- Ge, Cu at an interstitial site (Cu_i), experimental lattice constants, q = +1: DFT (r2SCAN) (remark: such values missed their lab check; one k-point can split like atoms by about 0.3 eV) Ge 2p ΔBE (initial state, defective minus perfect crystal, 4-atom average at 2.5 Å from the defect center) 0.34 eV, Ge 2p ΔBE (initial state, defective minus perfect crystal, 2-atom average at 2.8 Å from the defect center) 0.32 eV, Ge 2p ΔBE (initial state, defective minus perfect crystal, 4-atom average at 2.9 Å from the defect center) 0.31 eV, Ge 2p ΔBE (initial state, defective minus perfect crystal, 5-atom average at 4.7 Å from the defect center) 0.19 eV